According to transition-state theory on optB88-vdW//r²SCAN+rVV10 (no better than guessing on published processes), the initial uptake of ZrCl4 with no inhibitor on clean (110) surface of tungsten in comparison with amorphous HfO2 bearing 6.7 OH per square nanometer (precursor at 10 Pa) (remark: r2SCAN+rVV10 missed its lab check on sticking probabilities; first steps on ideal surfaces, not a film's selectivity; one patch of a glass that a learned potential made; this approach missed its lab check on selectivity; uptake on HfO2 may be too high; uptake on W(110) may be too high) has a log10 of the uptake rate on W(110) over that on HfO2 (150 °C) of 0.0, a log10 of the uptake rate on W(110) over that on HfO2 (250 °C) of 0.0 and a log10 of the uptake rate on W(110) over that on HfO2 (350 °C) of 0.0.